crystal  space group  method  formation energy from the elements [eV per atom]
ScYO3  R3c  SevenNet-l3i5 (machine-learned potential)  -3.52